{"formula": "NiPd2AuAl4", "sg": "R-3m", "xc": "r2SCAN", "spectral position of the reflectivity minimum [nm]": 650, "R_min at the reflectivity dip [%]": 38}
{"formula": "RhCoMnGe", "sg": "F-43m, No. 216", "xc": "r2SCAN", "spectral position of the reflectivity minimum [nm]": 420, "R_min at the reflectivity dip [%]": 41}
{"formula": "Co4VTi5", "sg": "P4/mmm, No. 123", "xc": "r2SCAN", "spectral position of the reflectivity minimum [nm]": 630, "R_min at the reflectivity dip [%]": 49}
{"formula": "Al2PdNi", "sg": "P4/mmm, No. 123", "xc": "r2SCAN", "spectral position of the reflectivity minimum [nm]": 560, "R_min at the reflectivity dip [%]": 29}
{"formula": "PtMnSc2C", "sg": "P4/mmm, No. 123", "xc": "r2SCAN", "spectral position of the reflectivity minimum [nm]": 490, "R_min at the reflectivity dip [%]": 38}
{"formula": "InCuNiSr", "sg": "R3m, No. 160", "xc": "r2SCAN", "spectral position of the reflectivity minimum [nm]": 530, "R_min at the reflectivity dip [%]": 44}
{"formula": "RuRhAlSi", "sg": "F-43m", "xc": "r2SCAN", "spectral position of the reflectivity minimum [nm]": 510, "R_min at the reflectivity dip [%]": 42}
{"formula": "NiYP2", "sg": "I-4m2, No. 119", "xc": "r2SCAN", "spectral position of the reflectivity minimum [nm]": 720, "R_min at the reflectivity dip [%]": 41}